Calculated properties

Compound  Space group  System  Functional  Remark  Result
monoclinic HfO2  P21/c  interstitial Hf, charge +1, spin 1/2, about C1 symmetry, nucleus: Hf with 7 O at 2.11 to 2.47 Å and 2 Hf at 2.56 to 2.72 Å, part of the defect and with the most spin  DD-PBE0 on HSE06 geometries  -  atomic spin population (Voronoi partitioning) 0.344 electrons
surface dissociation step O2(ad) → 2 O(ad) on iridium(111) with a pre-existing oxygen coverage of 5.8 atoms per nm²  -  simulation cell of 1.03 nm² in the surface plane  r²SCAN+rVV10//rev-vdW-DF2  the same calculation in rev-vdW-DF2 missed its lab check on clean surfaces' barriers  activation energy (E_a) relative to the adsorbed reactant state 0.22 eV; activation energy of the reverse reaction from the separately adsorbed products 2.29 eV; ΔE_a,app (covered − clean), with gas-phase reference states 0.24 eV
free pair of neutral rubidium and molybdenum atoms  -  lowest potential curve found, separated-atom asymptote set to zero  scalar-relativistic LDA  not checked against measurements  pair potential V(r) at r = 0.3 Å 9596.5 eV; pair potential V(r) at r = 0.4 Å 4516.9 eV; pair potential V(r) at r = 0.45 Å 3265.5 eV; pair potential V(r) at r = 0.5 Å 2329.3 eV; pair potential V(r) at r = 0.6 Å 1270.4 eV; pair potential V(r) at r = 0.7 Å 758.0 eV
freestanding ZrO2 membrane with (100) faces and 6 cation layers, derived from the antipolar orthorhombic Pbca polymorph  -  hkl in the 10.1 × 5.3 × 5.1 Å cell setting, 1 HCl/27 Å² adsorbed on each face  r²SCAN+rVV10  not checked against measurements; sensitive to the arrangement of H; the k-mesh can miss a band edge  depth of the bulk conduction band minimum below the mean vacuum level of the two faces 4.05 eV
the second transition state in the aqueous cleavage of the Si-O bond of Si(NH2)2(OH)-OSiH3 (a cluster model of silicon oxynitride) by HF2⁻  -  3 further explicit waters, etchant at 1 mol/L, associative path; at this point: Si-O forms  ωB97M-V/SMD//B3LYP-D4  -  Si–O(leaving group) Wiberg bond index 0.61; IAO atomic charge at the Si centre 1.84 e; leaving O atom charge (IAO) -1.03 e; forming-bond Si–O Wiberg index 0.13
TiF4(ads) on TiN(111) with NH termination, one NH on every next nitrogen lattice site  -  molecular adsorption, coverage 1.08 nm⁻²  rev-vdW-DF2  not checked against measurements; an idealized termination  E_ad (negative values indicate attraction to the surface) -0.49 eV
interstitial hydrogen just below the silicon-terminated (111) surface of NiSi2  -  5 H adatoms per cell (9.8 nm⁻²), the most weakly bound one moved to its preferred subsurface site no deeper than 2.58 Å while the rest remain adsorbed  rev-vdW-DF2  this method missed its lab check on pure metals  E − E(H on surface) 1.09 eV
gas-phase dissociative electron attachment e⁻ + Ga(MeCp) → Ga + MeCp⁻  -  -  B2GP-PLYP-D3(BJ)//ωB97X-D3(BJ)  not checked against measurements  0 K thermochemical threshold energy 1.98 eV
low quartz (SiO2)  -  C substitutional on Si, charge +1, C1 symmetry, local vibrational mode: the highest of 2  DFT (r2SCAN)  its lab check passed, but had no case like this  harmonic vibrational frequency shift on substituting ¹³C for the defect's ¹²C -39.8 cm⁻¹; change in harmonic vibrational frequency on ¹⁸O labelling of one ¹⁶O lying 1.27 Å from the C of the defect -13.4 cm⁻¹
an isolated pair of neutral Sc and Sr atoms  -  lowest electronic state found  scalar-relativistic r²SCAN  -  HOMO level at 0.6 Å separation -3.90 eV; HOMO level at 0.7 Å separation -3.88 eV; HOMO level at 0.8 Å separation -3.98 eV; HOMO level at 0.9 Å separation -4.42 eV; HOMO level at 1 Å separation -4.04 eV; HOMO level at 1.1 Å separation -4.21 eV
1,2,4-triazole adsorbed on bare Cu2O(111)  -  molecular adsorption, coverage 0.81 nm⁻²  HSE06-D3//r²SCAN+rVV10  -  E_ad (negative values indicate attraction to the surface) -2.06 eV
NiAl (CsCl prototype), Σ3 (112)[1-10] symmetric tilt grain boundary, Zr on Ni site  -  areal solute density 1/0.80 nm⁻²  RPBE  not checked against measurements  change in ideal work of separation per segregant atom, Rice-Wang thermodynamic model, segregant at its most favourable site on either fracture surface (negative if embrittling) -1.03 eV
β-Si3N4(0001) terminated with 6.0 OH nm⁻² and 6.0 NH nm⁻²  -  ordered monolayer of the silanetriol C8H20O3Si (O-H* + R-Si(OH)3 → O-Si(OH)2R* + H2O, R = octyl), surface density 4 molecules per nm², 2 in each cell  BEEF-vdW on rev-vdW-DF2 geometries  this kind of calculation missed its lab check; such changes were mostly too negative; the silanes aren't cross-linked  work function shift ΔΦ on coating (vacuum-level step, excluding band bending) -1.50 eV
gaseous Ru(dmpd)2  -  name: bis(2,4-dimethylpentadienyl)ruthenium  r²SCAN-D4//ωB97X-D3(BJ)  not checked against measurements  ionization energy without geometry relaxation 6.87 eV; adiabatic ionization potential 6.37 eV
L12 VRh3  -  cell and coordinates from the r²SCAN meta-GGA  LAK  -  average Fermi velocity 6.11 ×10⁵ m/s
free pair of neutral chromium and thallium atoms  -  putative electronic ground state  scalar-relativistic r²SCAN  -  HOMO level at 1.3 Å separation -4.83 eV; HOMO level at 1.4 Å separation -4.22 eV; HOMO level at 1.5 Å separation -3.92 eV; HOMO level at 1.6 Å separation -3.93 eV; HOMO level at 1.8 Å separation -3.64 eV; HOMO level at 2 Å separation -3.41 eV
wurtzite GaN with compensating vacancies on 4.17% of the cation sites and compensating vacancies on 4.17% of the N sites  -  stress-free, Ga46N46 cell  DFT (LDA)  the same calculation in r2SCAN+rVV10 missed its lab check  high-frequency relative permittivity ε_∞ perpendicular to c 6.00; electronic dielectric constant along [0001] 5.98
gas-phase reaction AlH3(NH2Me) → AlH3 + MeNH2  -  -  r²SCAN-D4//PBE0-D3(BJ)  this method missed its lab check  bond-breaking enthalpy at 298 K 134.1 kJ/mol
H/Si(100)-(2×1) with H-Si-Si-H dimers  -  etch step (*O)2(*SiH)SiF + HF(g) → (*O)(*SiH)SiF2 + *OH (HF breaking the Si-O back bond; O inserted in two of its back bonds), periodic slab with a lateral area of 1.18 nm²  r²SCAN+rVV10  -  out-of-plane dipole change per cell with the reaction products still adsorbed (relative to the surface before reaction, positive outwards) 0.11 e Å
non-crystalline In–Ga–Zn oxide with [In]:[Ga]:[Zn] = 2:1:1  -  In atom (bonded to 5 O; 2.03 Å from the defect) at an O vacancy (charge +2; the missing O was bonded to 1 In, 1 Ga and 2 Zn; nearest metals Zn at 1.9 Å, Ga at 2.0 Å, In at 2.0 Å, Zn at 2.7 Å and Zn at 3.7 Å)  DFT (r2SCAN)  not checked against measurements; a learned potential made the glass; includes a lasting rearrangement of the glass; without the cell's charged background, about 0.2 eV higher per unit of positive charge; with the core hole its sign may differ  initial-state contribution to the In 1s binding energy shift from the average over In atoms in the defect-free film 0.13 eV; initial-state chemical shift of the In 1s XPS binding energy from the same atom's defect-free value 0.39 eV
splitting of surface-bound SiCl2 into adsorbed SiCl and one chlorine adatom on the silicon-terminated (111) face of C54-structure TiSi2 precovered with 17.6 extra silicon atoms per square nanometer  -  simulation cell of 1.36 nm² in the surface plane  optB88-vdW//rev-vdW-DF2  the same calculation in rev-vdW-DF2 missed its lab check on clean surfaces' barriers; the layer has a lower arrangement that the search missed; the surface itself rearranges; the layer rearranges into a lower form than its reference; the search may have missed a lower arrangement of the layer  transition-state energy referenced to the vapor-phase reactant -2.18 eV; ΔE_a,app (covered − clean), with gas-phase reference states -0.82 eV
gas-phase dissociation GaPhCl2⁻ → GaCl2 + Ph⁻  -  -  ωB97M-V//ωB97X-D3(BJ)  not checked against measurements  dissociation energy D_0 3.82 eV
gaseous Mo(dmae)2⁺  -  cation of: bis(2-dimethylaminoethoxo)molybdenum  ωB97M-V//ωB97X-D3(BJ)  -  spin degeneracy of the electronic ground state 4
α-Al2O3  R-3c  N at an interstitial site, charge 0, spin 1/2, about C1 symmetry, nucleus: O with 4 Al at 1.86 to 1.99 Å, 2.52 Å from the atom with the most spin  r²SCAN on HSE06 geometries  -  C_Q(¹⁷O) 2.07 MHz; atomic spin population (Voronoi partitioning) 0.011 electrons
amorphous In-Zn oxide (In:Zn = 1:5)  -  Zn atom (bonded to 4 O; 3.22 Å from the defect) at interstitial H (charge -1; as a hydroxyl; nearest metals Zn at 2.4 Å, Zn at 2.4 Å, Zn at 2.6 Å, Zn at 2.8 Å and Zn at 2.9 Å)  HSE06 on r²SCAN geometries  such values missed their lab check; a learned potential made the glass; it may ionize in a larger cell; metals trap two of the electrons, and in HSE06 such forms are almost never as stable as charge +1; includes a lasting rearrangement of the glass  nuclear quadrupole coupling constant C_Q of ⁶⁷Zn 28.4 MHz
cyclo[C(CH2CH3)CH2CH2CH2CH]* → cyclo[C(CH2CH3)CH2CH2CHCH]* + H* on Al/Ir-terminated IrAl(110)  -  -  rev-vdW-DF2  this method missed its lab check  activation energy (E_a) relative to the adsorbed reactant state 0.74 eV; transition-state energy referenced to the vapor-phase reactant -0.50 eV
substitutional Si at the Al site in amorphous Al2O3 between two Ru(0001) electrodes  -  interface #1, 2.4 Å from the electrode's outermost atomic layer, first shell of 3 O and 2 Ru, 10.5×10¹³/cm²  DFT-PBEsol  one site in one model; not checked against measurements  formation energy at the electrode's Fermi level (against Si and fcc Al) 0.77 eV
TaN  P-6m2  (10-10) surface, WC-type structure, 17.8 Å slab, relaxed in the 1×1 cell, cut between atomic planes 1.70 Å apart, with N outermost on one side and Ta on the other, on the side cut with N outermost, for the Ta atom 0.60 Å below the outermost atom  DFT (r2SCAN)  -  z − z_bulk (z along the outward surface normal) 0.06 Å; displacement parallel to the surface from the ideal bulk site 0.00 Å; Bader effective charge Q 2.08 e; d_min(Ta-N) 2.143 Å
In2O3 with an amorphous structure  -  In atom (bonded to 6 O at 2.09 to 2.35 Å) (the higher in coupling of 2 such), pristine structure from quench run 1  DFT (r2SCAN)  such values missed their lab check, which had only other elements; a learned potential made the glass  C_Q(¹¹⁵In) 238 MHz; quadrupolar asymmetry parameter η_Q 0.87
S-decorated O vacancy near the interface of amorphous SiO2 on amorphous InGaZnO4 (interface model 2)  -  distance from interface 1 into the amorphous SiO2: 0.4 Å  HISS  one site in one model; a metastable level in HSE06; includes a wider rearrangement of the stack; the same calculation in HSE06 missed its lab check  +3/+2 CTL referenced to the VBM of amorphous InGaZnO4 1.70 eV; +2/+1 CTL referenced to the VBM of amorphous InGaZnO4 1.84 eV; +1/0 CTL referenced to the VBM of amorphous InGaZnO4 1.24 eV
SiH2F2* → SiHF2* + H* on the Mo/Si-terminated (110) surface of tetragonal MoSi2  -  -  optB88-vdW//rev-vdW-DF2  not checked against measurements  reaction energy for separately adsorbed reactants and products -0.01 eV
the aqueous cleavage of the Si-N bond of SiH(OH)2-NHSiH3 (a cluster model of silicon nitride) by H3PO4  -  3 further explicit waters, etchant at 1 mol/L, associative path  PBE0-D3(BJ)/SMD//B3LYP-D4  this method missed its lab check; the change with temperature is unreliable; ωB97M-V's Si-N barriers are far below those from measured etch rates  lg(k/s⁻¹) per bond from Eyring theory at 80 °C and c(etchant) = 1 mol/L 5.4; lg(k/s⁻¹) per bond from Eyring theory at 160 °C and c(etchant) = 1 mol/L 4.7